| crystal | space group | case | functional | result |
|---|---|---|---|---|
| Cs₃CoBr₅ | I4/mcm, tetragonal | - | r2SCAN+U+rVV10 and HSE06 | total (electronic + ionic) dielectric constant 6 |
| α-Cr₂O₃ | - | at 300 K | r2SCAN+U | ω at 50% κph accumulation 112 cm⁻¹; ω at 90% κph accumulation 270 cm⁻¹ |
| ZnGaAsS | R3m, rhombohedral | - | r2SCAN with spin–orbit coupling | thermopower S (undoped, T = 900 K) -389 μV/K |
| InPSe₃S | P1, triclinic | holes | HSE06 with spin–orbit coupling | thermopower S with 1e+18 carriers/cm³ at 900 K 715 μV/K; thermopower S with 1e+19 carriers/cm³ at 900 K 517 μV/K; thermopower S with 1e+20 carriers/cm³ at 900 K 327 μV/K; thermopower S with 1e+21 carriers/cm³ at 900 K 165 μV/K |